First-principles data

- adsorbed MoO₂Cl₂ on rutile TiO₂(110) after chlorination to 2.6 terminal plus 2.6 bridging Cl per nm², molecular adsorbate, areal density 0.87 nm⁻²: RPBE-D3//r²SCAN+rVV10 (remark: not checked against measurements; depends on the slab's thickness) adsorption energy E_ads (negative = exothermic) -1.13 eV
- atomic Ni adsorbed on Al/Ni-terminated NiAl(110) precovered with 4.3 CN per nm², cell cross-section 0.94 nm^2: r²SCAN+rVV10//rev-vdW-DF2 (remark: the same calculation in rev-vdW-DF2 missed its lab check on clean surfaces; the search may have missed a lower arrangement of the layer) formation energy relative to the Ni bulk phase 0.06 eV, adsorption energy relative to that on the clean surface (positive = destabilized) -1.14 eV
- m-Hf₀.₅Zr₀.₅O₂ (P21/c), in-plane cell vectors of the polar phase's (011) plane scaled by +2% biaxial strain, own orientation of lowest energy, one special quasi-random Hf₁₆Zr₁₆O₆₄ cell: r²SCAN+rVV10 effective coordination number (ECN) of Hf 6.7, mean bond distance of Hf to its bonded neighbours 2.126 Å, effective coordination number (ECN) of Zr 6.7, mean bond distance of Zr to its bonded neighbours 2.137 Å, effective coordination number (ECN) of O 3.4, mean bond distance of O to its bonded neighbours 2.127 Å
- the reaction Hf(N(CH3)2)(NH2)* → Hf(N(CH3)2)(NH)* + H* on Hf/N-terminated HfN(100): rev-vdW-DF2 (remark: this method puts whole depositions too far uphill; the program warned about an electronic state) reaction energy at infinite separation of the adsorbed species -0.25 eV
- gaseous InH3(PMe3), name: trihydrido(trimethylphosphine)indium: CCSD(T)//ωB97X-D3(BJ) (remark: not checked against measurements; the ion is at best metastable) E(neutral) − E(anion) at the optimised anion geometry (weakly bound fragments) 1.42 eV
- a-Ta₂O₅ (4.7 OH/nm²), reaction [C5H7O2]* + MoCl5 → Cl* + [C5H7O2]MoCl4* at a full inhibitor layer of acetylacetone (enol) (bound by Hacac + OH* → C5H7O2* + H2O; 3.1 per nm²), less one molecule per cell,, surface cell area 1.27 nm², p = 10 Pa: transition-state theory on r²SCAN+rVV10 (remark: not checked against measurements; one patch of a glass that a learned potential made; the slab has a lower form; with estimated vibrations) log10 of the attempt frequency for reaction from the adsorbed state in s⁻¹ at 400 °C 13.2, log10 of the forward rate constant from the adsorbed state (s⁻¹) at 400 °C 2.3
- an extra H atom in amorphous MoN, mean over cells, without zero-point energy: RPBE on rescaled r²SCAN geometries (remark: not checked against measurements; an unconverged hop may be higher; for H in metallic glasses such barriers are mostly above the measured ones; a learned potential made the glass) Ea for permeation from H₂(g) per atom 1.15 eV, activation energy of the diffusion coefficient 1.29 eV
- amorphous Si3N4 with 4.3 F and 4.3 NH per nm², Mo(CO)6 adsorbed, 1.16 nm² cell, gas at 10 Pa: transition-state theory on r²SCAN+rVV10 (remark: not checked against measurements; one patch of a glass that a learned potential made; the slab has a lower form) log10 of the equilibrium fractional coverage of the molecular (non-dissociated) precursor state at 250 °C, ignoring its reactions -8.0
- SiBrCl₂(a) → SiCl₂(a) + Br(a) on the Si-terminated (111) face of TiSi₂, Strukturbericht C54: r²SCAN+rVV10//rev-vdW-DF2 (remark: the same calculation in rev-vdW-DF2 missed its lab check) barrier height from the adsorbed reactant to the transition state 0.13 eV
- TaC (Fm3̄m), randomly distributed substitutional Cl on C sites, 24% of C sites, equivalent to 12.0 per 100 total lattice sites: r²SCAN on PBEsol geometries (remark: the lattice partly rebuilt itself on relaxing; a cell changed shape, which a film might not allow; not fully relaxed) approximate relative contribution of tantalum to the PDOS at EF 90 %, approximate relative contribution of carbon to the PDOS at EF 8 %, approximate relative contribution of chlorine to the PDOS at EF 3 %
- aqueous conversion of [Al(HO2)3(H2O)3] (octahedral, singlet, ligand bound by 3 O, protonated at O ×3) to [Al(HO2)3(H2O)2] (trigonal bipyramidal, singlet, ligand bound by 3 O, protonated at O ×3), balanced by liquid water; ligand, in any protonation state: peroxide: PBE0-D3(BJ)/SMD//B3LYP-D4 with no outer waters (remark: not checked against measurements) standard Gibbs free energy change at 25 °C -11.2 kJ mol⁻¹
- bulk w-ZnO, unstressed: r²SCAN+rVV10 (remark: not checked against measurements) spontaneous polarization normal to (0001) (counted from the layered hexagonal structure) 85.2 μC/cm²
- the reaction CH3C(O)2CHC(CH3)O* → CH3C(O)2CHC(CH2)O* + H* on Mo(111): harmonic transition-state theory on r²SCAN+rVV10//rev-vdW-DF2 (remark: the same calculation in rev-vdW-DF2 missed its lab check on barriers) lg(k_fwd/s⁻¹) at 200 °C 11.6, lg(k_fwd/s⁻¹) at 300 °C 11.8, lg(k_fwd/s⁻¹) at 400 °C 11.9, log10(k_rev/s⁻¹) at 300 °C, per site at unit coverages 7.4
- gas-phase ion-pair formation e⁻ + SiF2(NEt2) → SiF(NEt2)⁺ + F⁻ + e⁻: CCSD(T)//ωB97X-D3(BJ) (remark: not checked against measurements) thermochemical threshold at 0 K 9.77 eV
- the reaction SiCH3* → CH3* + Si* on Ni(111): harmonic transition-state theory on r²SCAN+rVV10//rev-vdW-DF2 (remark: the same calculation in rev-vdW-DF2 missed its lab check on barriers) lg(k_fwd/s⁻¹) at 200 °C -2.3, lg(k_fwd/s⁻¹) at 300 °C 0.3, lg(k_fwd/s⁻¹) at 400 °C 2.2, log10(k_rev/s⁻¹) at 300 °C, per site at unit coverages 6.0
- InGaZnO₄ in the amorphous phase, Ga atom (bonded to 4 O; 2.93 Å from the defect) at an O vacancy holding two H (charge 0; as two H on metals; the missing O was bonded to 2 In and 1 Ga; nearest metals In at 2.0 Å, Ga at 2.0 Å, In at 2.9 Å, Ga at 3.6 Å and Ga at 3.9 Å): r2SCAN (remark: such values missed their lab check; a learned potential made the glass; includes a lasting rearrangement of the glass) ⁷¹Ga quadrupolar coupling constant C_Q -10.0 MHz, ηQ 0.62
- gas-phase reaction Ge(SiH3)4 → Ge(SiH3)3 + SiH3: ωB97M(2)//PBE0-D3(BJ) bond dissociation enthalpy at 298 K 295.9 kJ mol⁻¹
- ScSi (Cmcm), Si vacancy: r2SCAN (remark: this method missed its lab check on diffusion in compounds; a lower path may exist) migration barrier along the a axis 3.96 eV, diffusion activation energy Q along the a axis, defect formation plus migration, stoichiometric composition at 300 °C 6.08 eV, Em along b 4.06 eV, total diffusion barrier along the b axis including defect formation, at stoichiometry and 300 °C 6.18 eV
- a-InGaZnO (In:Ga:Zn = 5:1:3), O atom (neighbours Zn at 1.99 Å (which has 4 O), In at 2.18 Å (6 O), In at 2.20 Å (5 O), In at 2.20 Å (5 O); 2.79 Å from the defect) at an O vacancy holding one H (charge +1; as H on metal; the missing O was bonded to 3 In and 1 Zn; nearest metals Zn at 1.8 Å, In at 2.2 Å, In at 2.3 Å, In at 2.5 Å and In at 3.6 Å): r2SCAN (remark: not checked against measurements; a learned potential made the glass; without the cell's charged background, about 0.2 eV higher per unit of positive charge; with the core hole its sign may differ) initial-state oxygen 1s core-electron binding energy minus its mean value in the film without defects -0.01 eV, initial-state oxygen 1s core-electron binding energy minus that of the same atom without the defect 0.50 eV
- SiO₂(101) surface (α-cristobalite) bearing 4.9 OH/nm² as single silanols, reaction O-SiMe3* + SiH(NMe2)3 → O-SiH(NMe2)2* + SiMe3(NMe2) (inhibitor's displacement; following O-H* + SiMe3(NMe2) → O-SiMe3* + HNMe2; the grafted Si is bonded to one O of the surface), periodic surface cell, 1.63 nm²: HSE06-D3(BJ)//r²SCAN+rVV10 (remark: not checked against measurements; a higher saddle may lie on the way) transition-state energy relative to the adsorbed state 2.65 eV, apparent barrier referenced to separated reactants 1.58 eV, reverse reaction barrier relative to the adsorbed product state 2.19 eV, overall activation energy, largest rise from any state to a later one, with desorption included 2.65 eV
- gas-phase reaction TiCl4(OH2) → TiCl4 + H2O: a collision-limit estimate on CCSD(T)//PBE0-D3(BJ) (remark: not checked against measurements; at the collision or kT/h limit) log10(k∞,max/s⁻¹) at 200 °C 13.0
- reaction Ta(N(CH3)2)2(NH3)* → Ta(N(CH3)2)2* + NH3* on N-terminated ε-TaN(10-11): rev-vdW-DF2 Ta–N distance in the transition state, breaking bond 3.57 Å, magnitude of the imaginary vibrational wavenumber at the saddle point, slab kept rigid 106 cm⁻¹, net adsorbate charge at the transition state from Bader analysis -0.20 e, ZPE correction to Ea,fwd -0.07 eV
- isolated system of one neutral tellurium atom and one neutral barium atom, lowest-lying state found, unrestricted orbitals: scalar-relativistic r²SCAN expectation value of S² at a separation of 1.4 Å 2.01, expectation value of S² at a separation of 1.5 Å 2.00, expectation value of S² at a separation of 1.6 Å 2.00, expectation value of S² at a separation of 1.8 Å 2.00, expectation value of S² at a separation of 2 Å 0.00, expectation value of S² at a separation of 2.2 Å 0.00
- wz-CoO(0001) with 5.7 bridging OH nm⁻², as a model of the native oxide on cobalt, reaction BuPO3H2 → O2P(OH)Bu* + H* (by O-H scission; BuPO3H2 = butylphosphonic acid), surface cell area 1.40 nm², p = 10 Pa: transition-state theory on r²SCAN+rVV10 (remark: this method missed its lab check on sticking probabilities; an upper limit; no saddle was found) base-10 logarithm of the reactive sticking coefficient, 250 °C 0.0
- corundum (Al₂O₃), Hᵢ-C_O complex, charge -1, C1 symmetry, local vibrational mode: the 3rd highest of 4, an asymmetric Al-C-Al stretch: r2SCAN (remark: its lab check passed, but had no case like this) change in harmonic wavenumber upon deuteration at the defect's H site -15.4 cm⁻¹, harmonic frequency ratio r = ω(H)/ω(D) for deuterium substitution of the defect's hydrogen 1.015, ¹²C→¹³C isotope shift of the harmonic frequency for the defect's C atom -28.0 cm⁻¹
- HfO₂(1̄11) (monoclinic, fluorinated surface, 18.3 F/nm²), ligand transfer F* + NbCl5 → Cl* + NbFCl4, which hands Cl to a top Hf atom (originally bonded to 5 F and 3 O), 1.31 nm^2 surface supercell: rev-vdW-DF2//r²SCAN+rVV10 (remark: not checked against measurements; the product has a lower form; the starting site has a lower form; the surface is metastable, as it has a lower form) ΔEr from isolated reactants to desorbed products 0.44 eV, desorption energy of the product molecule 1.17 eV
- hafnon (HfSiO₄), point defect Va_Hf, total magnetization (μB): 1 for q = -1, 0 for q = -2: HISS (remark: one charge is never the lowest (negative U)) ΔQ (-1/-2) 2.73 amu^½ Å, peak atomic displacement for the -1/-2 charge-state pair 0.18 Å
- Ru(0001) (clean surface), (cyclopentadienyl)tris(dimethylamido)hafnium adsorbed on a full inhibitor layer of 2,2,6,6-tetramethyl-3,5-heptanedione (enol) (bound by Hthd → C11H19O2* + ½ H2; 1.9 per nm²), less one molecule per cell,, simulation cell cross-section 1.57 nm²: transition-state theory on r²SCAN+rVV10 (remark: not checked against measurements; with estimated vibrations) Arrhenius activation energy of molecular desorption at 250 °C 2.30 eV, log10 of the pre-exponential factor for molecular desorption in s⁻¹ at 250 °C 23.9, log10(k_des/s⁻¹) for molecular desorption at 150 °C -3.6, log10(k_des/s⁻¹) for molecular desorption at 250 °C 1.7, log10(k_des/s⁻¹) for molecular desorption at 350 °C 5.2
- periodic (001) heterostructure of rutile-structured TiO₂ and ZrO₂, 1 and 1 cation planes in turn, stress-free, space group Cmc21, the ideal rutile cell's axes a ≤ b: PBEsol (remark: not checked against measurements; undoped rutile TiO2 comes out much too soft) average Ti polar off-centering along a 0.000 Å, b component of the average Ti polar displacement 0.000 Å, c component of the average Ti polar displacement 0.239 Å
- amorphous In-Zn-O with In:Zn = 1:5, Zn atom (bonded to 4 O; 3.42 Å from the defect) at interstitial H (charge -1; as H on metal; nearest metals Zn at 1.6 Å, In at 2.1 Å, Zn at 2.6 Å, Zn at 3.2 Å and Zn at 3.2 Å): r2SCAN (remark: not checked against measurements; a learned potential made the glass; usually not the lowest form at this charge; without the cell's charged background, about 0.2 eV higher per unit of positive charge; with the core hole its sign may differ) initial-state zinc 1s core-electron binding energy minus its mean value in the film without defects 0.04 eV, initial-state zinc 1s core-electron binding energy minus that of the same atom without the defect -0.03 eV
- oxidative addition Rh(CH₂CHCH₂)(CO)(g) + Si₂H₆(g) → Rh(CH₂CHCH₂)(SiH₃)₂(CO)(g): transition-state theory with Eckart tunneling on PBE0-D3(BJ)//ωB97X-D3(BJ) (remark: the same calculation in ωB97M-V missed its lab check on rates; in ωB97M-V at 300 °C it's limited by collisions, so only an upper bound; overstated, as the saddle lies below the reactants; may be far slower at low pressure) common logarithm of the high-pressure limiting rate coefficient in cm³ molecule⁻¹ s⁻¹ at 100 °C -9.5, common logarithm of the high-pressure limiting rate coefficient in cm³ molecule⁻¹ s⁻¹ at 200 °C -9.4, common logarithm of the high-pressure limiting rate coefficient in cm³ molecule⁻¹ s⁻¹ at 300 °C -9.4, common logarithm of the high-pressure limiting rate coefficient in cm³ molecule⁻¹ s⁻¹ at 400 °C -9.4
- 3C-SiC (F-43m) with Sn on 0.926% of the C sites (4.5×10²⁰ cm⁻³), periodic array of neutral dopants, at the undoped r2SCAN lattice, no spin-orbit coupling: r2SCAN (remark: not checked against measurements) impurity scattering potential for electrons (rms matrix element times cell volume) at q = 1.44 Å⁻¹ and 0.00 eV from the conduction band edge 91 eV Å³